DFT results

According to r²SCAN, tetragonal MoMnAs (P4/nmm, #129) (+3% [100] uniaxial strain) has a magnetic moment per atom of 0.0 μB/atom.

At the PET-OMAD-S (machine-learned potential) level, rhombohedral In₆O (R3̄m, #166) shows an atomic volume of 30 Å³/atom.

According to HSE, tetragonal Ag₅Li₃ (P4/mmm, #123) (P = 12 GPa) has a calculated band-gap energy of 0.0 eV.

At the AM05 level, monoclinic Al₂Si₂O₇ (P2₁/m, #11) shows an electron effective mass m* of 0.43 m_0.